First-principles data

(101)-oriented alpha-cristobalite SiO2 with 4.9 Q3 Si-OH surface sites per nm², band of the O-H stretch of hydrogen-bonded OH bonded to Si (one mode per cell) at the reacting site after the step O-H* + HfCl4 → O-HfCl3* + HCl, 1.6 nm² surface cell by r2SCAN+rVV10 (remark: such values missed their lab check in r2SCAN+rVV10; the product may have lower forms; rough for a hydrogen-bonded group) -> Morse-corrected vibrational frequency 3417 cm^-1
β-Si3N4(0001) with 6.0 NH2 and 6.0 NH per nm², band of the antisymmetric N-H stretch of weakly hydrogen-bonded NH2 bonded to Hf and Si (the lower in wavenumber of 2 such; one mode per cell) at the reacting site after the step N-H* + N-HfCl3* → (N)2HfCl2* + HCl (earlier: HfCl4 binds at N-H and loses Cl as HCl), 1.5 nm² cell by r2SCAN+rVV10 (remark: such values missed their lab check in r2SCAN+rVV10; the product may have lower forms; rough for a hydrogen-bonded group) -> Morse-corrected vibrational frequency 3332 cm^-1